Calculated properties

Task: estimate the r²SCAN+rVV10 result for MoOBr2I2 (space group C2/m).
Answer: mean distance from the Mo site to its 2 nearest neighbours 1.873 Å

Task: estimate the DFT-HSE06 result for MoSnS2Te2 (space group C2, No. 5).
Answer: mean distance from the Mo site to its 2 nearest neighbours 2.169 Å